OH-terminated anatase TiO2(001) (4.7 terminal OH nm⁻²), O atom (in C2H4O; bonded to C, and to Ti of the surface) of reacted MeCHO (turned into C2H5O2 (with OH from the slab, on Ti)), areal coverage of 0.78 per square nanometer; r2SCAN ΔSCF on r2SCAN+rVV10 geometries (remark: the real surface's full reconstruction is left out; other products may be lower); binding energy E_b of the oxygen 1s level with respect to the vacuum level of the surface without adsorbates (calibrated to one measured line) 536.51 eV; O 1s binding energy shift relative to the substrate peak 0.86 eV; ΔBE_initial(O 1s) vs. substrate peak 0.02 eV; relaxation contribution to the O 1s chemical shift with respect to the substrate peak 0.84 eV
a 5-atom Zn cluster on Si(100)-(2×1), with one H on each dimer atom, lowest form found, unreacted with the surface; DFT-PBEsol (remark: the same calculation in r2SCAN+rVV10 missed its lab check); E_b = [n E_adatom/slab − E_cluster/slab − (n − 1) E_slab]/n 0.24 eV; detachment energy of one atom to an isolated adatom 0.33 eV; E_form per atom (vs. bulk metal) 0.98 eV; mean adsorption energy per atom relative to free atoms (positive = exothermic) 0.61 eV; energy required to break up into separate 3- and 2-atom clusters on the surface 0.37 eV
reaction SiIOC(CH3)(CHC(CH3)(O))* → SiOC(CH3)(CHC(CH3)(O))* + I* on Ni/Si-terminated NiSi(010) (axes b < a < c); rev-vdW-DF2 (remark: the saddle has no imaginary mode on a rigid slab); Si–I distance in the transition state, breaking bond 3.33 angstrom; net Bader charge of the adsorbate at the transition state -1.44 e; ZPE(TS) − ZPE(reactant state) -0.02 eV
Ga monomer on monolayer WS2; rev-vdW-DF2 (remark: the same calculation in r2SCAN+rVV10 missed its lab check on barriers); minimum activation energy for surface diffusion by hopping 0.108 eV
clean (001)-oriented monoclinic HfO2 surface, Cl atom (bonded to 2 Hf of the surface; Cl-surface Hf 2.51 to 2.79 Å) of reacted Si2Cl6 (split into Cl4Si2 (on O) and 2 × Cl (on Hf)), areal coverage of 0.95 per square nanometer; r2SCAN ΔSCF on r2SCAN+rVV10 geometries (remark: its lab check passed, but had no case like this; the surface is metastable, as it has a lower form; other products may be lower); binding energy E_b of the chlorine 2p3/2 level with respect to the vacuum level of the surface without adsorbates (calibrated to one measured line) 204.89 eV
one S atom on free-standing monolayer h-BN, 21.8° tilt grain boundary (pentagons and heptagons, B–B bonds), faces of the relaxed defect differ, and one is labelled the upper face; transition-state theory on rev-vdW-DF2 on r2SCAN+rVV10 geometries (remark: not checked against measurements; bonds of the sheet break open; a lower site may be missing; the atom probably desorbs more easily than it passes; rough, by a factor of ten or more; no tunnelling); log10 of the escape rate through the sheet in s⁻¹ from where it lands coming from above, T = 25 °C -66.5; log10 of the escape rate through the sheet in s⁻¹ from where it lands coming from above, T = 400 °C -22.4
zinc blende gallium arsenide, Ru interstitial, total magnetization (μB): 0 for q = +2, 1 for q = +1; DFT-r2SCAN (remark: such values missed their lab check); relaxation energy in charge state +2, from the equilibrium geometry of charge state +1 0.16 eV; Huang–Rhys factor S for relaxation in charge state +2 from the geometry of charge state +1 12; effective harmonic phonon energy of the q = +2 potential energy curve in the +2/+1 configuration coordinate diagram 13 meV; relaxation energy in charge state +1, from the equilibrium geometry of charge state +2 0.15 eV; Huang–Rhys factor S for relaxation in charge state +1 from the geometry of charge state +2 12; effective harmonic phonon energy of the q = +1 potential energy curve in the +2/+1 configuration coordinate diagram 12 meV
sinoite (disilicon dinitride oxide), Co dopant on a Si site, charge -1, spin 2, about C1 symmetry, nucleus: Si with 1 O at 1.63 Å and 3 N at 1.68 to 1.73 Å, 3.01 Å from the atom with the most spin; DFT-HSE06; spin-up minus spin-down electron count in the atom's Voronoi cell 0.010 electrons; s-projected spin magnetization within the atom's PAW sphere -0.001 electrons; p-orbital spin population in the atom's PAW sphere 0.001 electrons; atomic d spin population ρ_d (PAW sphere) 0.005 electrons
As2Se3 (space group C2/m), Be on As's site, on the 4i site with 6 Se neighbours at a mean 2.68 Å; r2SCAN+rVV10; shortest Be–Se separation, defect charge +1 2.21 angstrom; displacement of Be from the lattice site in charge state +1 0.66 angstrom; shortest Be–Se separation, defect charge -1 2.25 angstrom; displacement of Be from the lattice site in charge state -1 0.70 angstrom
reaction Rh(cod)(Cp)* → Rh(cyclo[CCHCHCHCH])(cod)* + H* on Rh(211) precovered with 7.9 NH per nm², 1.78 nm² cell, cod: 1,5-cyclooctadiene; r2SCAN+rVV10//rev-vdW-DF2 (remark: the same calculation in rev-vdW-DF2 missed its lab check on clean surfaces' barriers; the slab's lower magnetic state isn't used; it binds differently on the clean surface); coverage-induced shift of the transition-state energy from its clean-surface value, both relative to the gas phase 3.03 eV
fivefold site of ScF3(100), ligand transfer F* + BBr3 → Br* + BFBr2, which hands Br to a top Sc atom (originally bonded to 5 F), 1.62 nm² slab cell; transition-state theory on rev-vdW-DF2//r2SCAN+rVV10 (remark: r2SCAN+rVV10 missed its lab check on barriers; a higher saddle may lie on the way; a lower path may exist; the products lie above the transition state; the saddle covers only a later part of the step); lg(k/s⁻¹) at 150 °C, reactant already adsorbed 9.5; lg(k/s⁻¹) at 250 °C, reactant already adsorbed 10.1; lg(k/s⁻¹) at 350 °C, reactant already adsorbed 10.6
dissociation step [Sc(C2O4)(H2O)5]⁺ = [Sc(C2O4)(OH)(H2O)4] + H⁺ (aqueous), ligand, in any protonation state: oxalate; PBE0-D3(BJ)/SMD//B3LYP-D4 with 12 explicit outer waters (remark: the same calculation in ωB97M-V/SMD missed its lab check; the method's mean absolute error on like measurements is 2.2 log units); acid dissociation exponent at 25 °C 7.1